Simulation summary

Sc$_{3}$Ru$_{3}$Ge$_{2}$P (P$\bar{6}$2m)
functional: r²SCAN
electronic DOS at the Fermi energy: 0.40 per eV per atom

Tl$_{5}$Cu$_{14}$Se$_{10}$ (C2/m)
functional: r²SCAN
electronic DOS at the Fermi energy: 0.28 per eV per atom

L21 Co$_{2}$CrIn
functional: r²SCAN
electronic DOS at the Fermi energy: 0.82 per eV per atom

Sc$_{2}$Zn$_{5}$Sn (Cmcm)
functional: r²SCAN
electronic DOS at the Fermi energy: 0.35 per eV per atom